DFT results

When the (001) surface of scheelite LuNbO4 [I41/a] (8.1 Å film) is calculated with HSE06, the average distance from each atom to its closest neighbor is 1.913 Å, the slab thickness d between the centres of the outermost atoms is 7.264 Å and the separation of the closest pair of atoms is 1.821 Å. When the (110) surface of orthorhombic VCr [Imma] (4.7 Å thick) is calculated with r²SCAN, the average distance from each atom to its closest neighbor is 2.235 Å, the slab thickness d between the centres of the outermost atoms is 3.268 Å and the separation of the closest pair of atoms is 2.223 Å. We ran PBEsol on the (001) surface of orthorhombic LaFeSi₂ [Cmcm] (6.0 Å thick) and found that its average distance from each atom to its closest neighbor is 2.469 Å, its slab thickness d between the centres of the outermost atoms is 4.247 Å and its separation of the closest pair of atoms is 2.206 Å. We ran r²SCAN on the (110) surface of TiTcCoSn [F-43m] (4.3 Å film) (remark: doubtful) and found that its average distance from each atom to its closest neighbor is 2.472 Å, its slab thickness d between the centres of the outermost atoms is 2.896 Å and its separation of the closest pair of atoms is 2.379 Å. We ran r²SCAN on the (010) surface of WAs2 [Cmc21] (5.9 Å film) and found that its average distance from each atom to its closest neighbor is 2.536 Å, its slab thickness d between the centres of the outermost atoms is 4.645 Å and its separation of the closest pair of atoms is 2.523 Å. When the (001) surface of monoclinic VTaO₄ [P2₁/c] (10.0 Å thick) is calculated with HSE06, the average distance from each atom to its closest neighbor is 1.910 Å, the slab thickness d between the centres of the outermost atoms is 9.200 Å and the separation of the closest pair of atoms is 1.849 Å. When the (010) surface of monoclinic Sc₅ZrP₆ [C2/m] (16.7 Å thick) is calculated with r²SCAN, the average distance from each atom to its closest neighbor is 2.613 Å, the slab thickness d between the centres of the outermost atoms is 15.16 Å and the separation of the closest pair of atoms is 2.518 Å. When the (001) surface of monoclinic NaRuBi₂O₆ [P2₁/c] (12.0 Å thick) is calculated with HSE06 (remark: not the ground state), the average distance from each atom to its closest neighbor is 2.028 Å, the slab thickness d between the centres of the outermost atoms is 11.59 Å and the separation of the closest pair of atoms is 1.802 Å. When a (100) film of Zr₂PdNi₂ (thickness t ≈ 10 Å (ordered-cell indices), Fe substitution at the outermost Ni sites) is calculated with PBEsol, the average distance from each atom to its closest neighbor is 2.542 Å, the out-of-plane distance between the outermost atoms is 8.894 Å and the distance from a substituted site to the nearest host atom in the film is 2.482 Å. When the (11-20) surface of LaYZn2In2 [P-3m1] (7.0 Å film) is calculated with r²SCAN, the average distance from each atom to its closest neighbor is 2.868 Å, the slab thickness d between the centres of the outermost atoms is 5.003 Å and the separation of the closest pair of atoms is 2.717 Å. When the (110) surface of tetragonal Sc₃Se [I4̄] (7.8 Å thick) is calculated with PBEsol, the average distance from each atom to its closest neighbor is 2.746 Å, the slab thickness d between the centres of the outermost atoms is 5.930 Å and the separation of the closest pair of atoms is 2.660 Å. We ran r²SCAN on the (112̄0) surface of hexagonal Sc₂InSe [P6₃/mmc] (7.3 Å thick) and found that its average distance from each atom to its closest neighbor is 2.691 Å, its slab thickness d between the centres of the outermost atoms is 6.079 Å and its separation of the closest pair of atoms is 2.600 Å. When the (11-20) surface of Pu2O2S [P-3m1] (7.6 Å film) is calculated with PBEsol, the average distance from each atom to its closest neighbor is 2.312 Å, the slab thickness d between the centres of the outermost atoms is 5.785 Å and the separation of the closest pair of atoms is 2.176 Å. We ran PBEsol on the (101̄0) surface of trigonal Fe₂Rh₃Cu [P3̄m1] (7.2 Å thick) (remark: doubtful: the cells may differ in a second way, such as a distortion that only some of them made, so their differences needn't come from the stated change) and found that its average distance from each atom to its closest neighbor is 2.504 Å, its slab thickness d between the centres of the outermost atoms is 5.420 Å and its separation of the closest pair of atoms is 2.470 Å. We ran r²SCAN on the (101̄0) surface of hexagonal ZrPdSi [P6̄2m] (17.1 Å thick) and found that its average distance from each atom to its closest neighbor is 2.580 Å, its slab thickness d between the centres of the outermost atoms is 16.12 Å and its separation of the closest pair of atoms is 2.472 Å. We ran r²SCAN on the (112̄0) surface of trigonal Ag₄CuIn [P3m1] (5.9 Å thick) and found that its average distance from each atom to its closest neighbor is 2.682 Å, its slab thickness d between the centres of the outermost atoms is 5.422 Å and its separation of the closest pair of atoms is 2.459 Å. When the (100) surface of monoclinic RbAuSeS₂ [C2/c] (12.1 Å thick) is calculated with r²SCAN, the average distance from each atom to its closest neighbor is 2.466 Å, the slab thickness d between the centres of the outermost atoms is 11.36 Å and the separation of the closest pair of atoms is 2.213 Å. When the (110) surface of zincblende BePo (12.3 Å thick) is calculated with HSE06, the average distance from each atom to its closest neighbor is 2.494 Å, the slab thickness d between the centres of the outermost atoms is 10.68 Å and the separation of the closest pair of atoms is 2.458 Å. When the (100) surface of tetragonal Co₃PdNi₃ [I4mm] (6.3 Å thick) is calculated with r²SCAN, the average distance from each atom to its closest neighbor is 2.382 Å, the slab thickness d between the centres of the outermost atoms is 5.546 Å and the separation of the closest pair of atoms is 2.291 Å. When the (100) surface of tetragonal Sc₂ZrAl₅ [I4/mmm] (8.2 Å thick) is calculated with r²SCAN, the average distance from each atom to its closest neighbor is 2.849 Å, the slab thickness d between the centres of the outermost atoms is 6.580 Å and the separation of the closest pair of atoms is 2.804 Å. We ran r²SCAN on the (100) surface of orthorhombic Zr₅In [Cmmm] (6.6 Å thick) and found that its average distance from each atom to its closest neighbor is 3.058 Å, its slab thickness d between the centres of the outermost atoms is 4.488 Å and its separation of the closest pair of atoms is 3.028 Å. When the (110) surface of cubic HfIr₂Zn [Fm3̄m] (11.0 Å thick) is calculated with r²SCAN, the average distance from each atom to its closest neighbor is 2.657 Å, the slab thickness d between the centres of the outermost atoms is 9.450 Å and the separation of the closest pair of atoms is 2.586 Å. When a (001) film of DyTiGe (about 8 Å thick, with Er for the outermost Dy) is calculated with PBEsol, the average distance from each atom to its closest neighbor is 2.786 Å, the out-of-plane distance between the outermost atoms is 5.138 Å and the distance from a substituted site to the nearest host atom in the film is 2.934 Å. We ran PBEsol on a (11-20) film of Ta₂VC₂ (thickness t ≈ 9 Å (ordered-cell indices), Ti substitution at the outermost Ta sites) and found that its average distance from each atom to its closest neighbor is 2.038 Å, its out-of-plane distance between the outermost atoms is 7.603 Å and its distance from a substituted site to the nearest host atom in the film is 1.979 Å. We ran PBEsol on the (101̄0) surface of hexagonal Mn₅Si [P6̄2m] (11.0 Å thick) (remark: doubtful) and found that its average distance from each atom to its closest neighbor is 2.370 Å, its slab thickness d between the centres of the outermost atoms is 9.907 Å and its separation of the closest pair of atoms is 2.275 Å. When the (112̄0) surface of trigonal Pb₂CdSe₂Te [P3̄m1] (8.6 Å thick) is calculated with HSE06, the average distance from each atom to its closest neighbor is 2.790 Å, the slab thickness d between the centres of the outermost atoms is 7.167 Å and the separation of the closest pair of atoms is 2.632 Å. We ran HSE06 on the (010) surface of AgGaO2 [Pna21] (7.1 Å film) and found that its average distance from each atom to its closest neighbor is 1.908 Å, its slab thickness d between the centres of the outermost atoms is 6.140 Å and its separation of the closest pair of atoms is 1.752 Å. We ran r²SCAN on the (110) surface of tetragonal Mg₅AgIn₄ [P4/mmm] (6.9 Å thick) and found that its average distance from each atom to its closest neighbor is 3.021 Å, its slab thickness d between the centres of the outermost atoms is 4.990 Å and its separation of the closest pair of atoms is 2.765 Å. We ran HSE06 on the (110) surface of tetragonal SrPdTe [I4₁md] (18.8 Å thick) and found that its average distance from each atom to its closest neighbor is 2.849 Å, its slab thickness d between the centres of the outermost atoms is 17.89 Å and its separation of the closest pair of atoms is 2.573 Å. We ran PBEsol on the (100) surface of tetragonal U₂Co₂In [P4/mbm] (3.7 Å thick) and found that its average distance from each atom to its closest neighbor is 2.462 Å, its slab thickness d between the centres of the outermost atoms is 1.921 Å and its separation of the closest pair of atoms is 2.436 Å. When the (112̄0) surface of trigonal ordered Ta₀.₅Nb₀.₅W₂ [P3̄m1] (6.8 Å thick) is calculated with r²SCAN, the average distance from each atom to its closest neighbor is 2.714 Å, the slab thickness d between the centres of the outermost atoms is 4.692 Å and the separation of the closest pair of atoms is 2.691 Å. When the (101) surface of tetragonal Pt₅Zn₄Ga [P4/mmm] (8.4 Å thick) is calculated with r²SCAN, the average distance from each atom to its closest neighbor is 2.561 Å, the slab thickness d between the centres of the outermost atoms is 7.814 Å and the separation of the closest pair of atoms is 2.484 Å.